DFT results

Task: estimate the the study of a defect (r2SCAN, against HSE06's band edges, with one trapped carrier's self-interaction removed) result for a silicon substitutional on phosphorus in cubic AlP.
Answer: defect's formation energy in mid-gap, under the growth that favours it 1.37 eV

Task: estimate the r2SCAN result for the (10-14) surface of TbZnGe [P63/mmc].
Answer: surface energy 1.2 J/m2

Q: What does r2SCAN give for a (22-3)-oriented surface of Cu<sub>5</sub>Sn<sub>2</sub>S<sub>7</sub> (copper tin sulfide) [No. 5] (remark: on the first side of (22−3), O next to Sn, H to S)?
A: The barrier to splitting adsorbed H2O in r2SCAN is 0.30 eV, the transition-state energy for splitting H2O in r2SCAN is -0.838 eV and the energy of H2O's fragments side by side in r2SCAN is -1.14 eV.

Q: What does HSE06+MBD-FI (on r2SCAN+rVV10's structures, with its gain from restacking) give for Bi<sub>2</sub>TeS<sub>5</sub> [No. 63] (scheme: MBD-FI, parts: layers)?
A: The exfoliation energy in HSE06+MBD-FI is 20.0 meV/Å².

Task: estimate the r2SCAN result for a (211)-oriented surface of Mo<sub>3</sub>B<sub>2</sub> (molybdenum boride) [No. 127].
Answer: surface energy 2.9 J/m2

Task: estimate the r2SCAN result for Re<sub>2</sub>B<sub>3</sub> (rhenium boride) [No. 194].
Answer: volume 10 Å³/atom

Task: estimate the r2SCAN+rVV10 result for Bi-I.
Answer: density 9.77 g/cm³, cohesive energy 2.55 eV/atom and states at Fermi level 0.075 per eV per atom
Measurements on it find a density of 9.8 g/cm³ (rhombohedral, 298 K) and a cohesive energy of 210 kJ/mol (atomization enthalpy at 0 K).

Task: estimate the RPBE result for a (100)-oriented surface of delta′-Ti<sub>2</sub>N.
Answer: adsorption energy of CO by RPBE -3.65 eV

Task: estimate the r2SCAN+rVV10 result for a (001)-oriented surface of NbPdTe<sub>5</sub> (niobium palladium telluride) [No. 62].
Answer: work function 4.9 eV

Task: estimate the r2SCAN result for a (02-21)-oriented surface of BaSi<sub>4</sub>O<sub>9</sub> [No. 150] (remark: perhaps lowered by a distortion).
Answer: surface energy 1.4 J/m2

Task: estimate the the study of adsorption in HSE06+D4 (starting from r2SCAN's structures) result for a (11-20)-oriented surface of SrZn<sub>7</sub>O<sub>8</sub> (strontium zinc oxide) [No. 156].
Answer: adsorption energy of H by HSE06+D4 0.44 eV

Task: estimate the r2SCAN result for CaLaMnNbO<sub>6</sub> [No. 7].
Answer: largest atomic moment 4.11 μB, magnetisation 0.00 T and lead of parallel spins over the best other order -12 meV per magnetic atom

Task: estimate the r2SCAN+rVV10 result for MgBeSn<sub>2</sub>As<sub>4</sub> (magnesium beryllium tin arsenide) [No. 121].
Answer: energy of formation -0.3 eV/atom

Q: What does r2SCAN give for KLiZnS2 [I-4m2]?
A: The volume is 21 Å³/atom.

Task: estimate the r2SCAN result for La<sub>5</sub>B<sub>2</sub>N<sub>6</sub> [No. 12].
Answer: density 6.56 g/cm³, energy above competing phases -7 meV/atom, cohesive energy 6.21 eV/atom and states at Fermi level 0.09 per eV per atom
In experiments on La5B2N6 (monoclinic), the density is 6.55 g/cm³ (X-ray density).

Task: estimate the r2SCAN result for a (11-2)-oriented surface of Mn<sub>4</sub>FeGa intermetallic [No. 12].
Answer: work function 4.4 eV

Q: What does r2SCAN give for a (101)-oriented surface of marcasite-type MnSb<sub>2</sub> (slab: large)?
A: The adsorption energy of H by r2SCAN is 0.09 eV, the adsorption energy of N by r2SCAN is 1.34 eV and the adsorption energy of H less that of N by r2SCAN is -1.247 eV.

Task: estimate the r2SCAN result for a (010)-oriented surface of Ni<sub>2</sub>HfGe (nickel hafnium germanide) [No. 63] (non-spin-polarized).
Answer: surface energy 2.0 J/m2

Q: What does r2SCAN give for a (102)-oriented surface of Mg<sub>2</sub>SnSiN<sub>4</sub> [No. 121]?
A: The surface energy is 1.9 J/m2.

Task: estimate the HSE06 result for Mn<sub>2</sub>NbS<sub>6</sub> (manganese niobium sulfide) [No. 162].
Answer: calculated band gap 0.0 eV

Task: estimate the r2SCAN result for Ba<sub>2</sub>Fe<sub>2</sub>Ge<sub>2</sub>N [No. 12].
Answer: volume 22 Å³/atom

Task: estimate the r2SCAN result for Co<sub>2</sub>Cu<sub>3</sub> intermetallic [No. 166].
Answer: mean energy of a set of vacancies 1.44 eV

Q: What does r2SCAN give for a neutral vacant oxygen site in lead-tin yellow type I (Pb<sub>2</sub>SnO<sub>4</sub>) [No. 135] (O-rich)?
A: The defect formation energy is 3.9 eV.

Q: What does r2SCAN+rVV10 give for a neutral vacant selenium site in K<sub>2</sub>Ag<sub>2</sub>GeSe<sub>4</sub> [No. 70] (Se-rich)?
A: The defect formation energy is 1.8 eV.